Calculated properties

1. In2Ga2Se3Te (space group P3m1): PET-OMAD-S+D3(BJ) (machine-learned potential) polycrystalline shear modulus in the Voigt-Reuss-Hill approximation 18.27 GPa, Young's modulus (Voigt–Reuss–Hill average) 46.79 GPa, C11 73.95 GPa, C12 26.40 GPa, C13 17.14 GPa, C33 55.89 GPa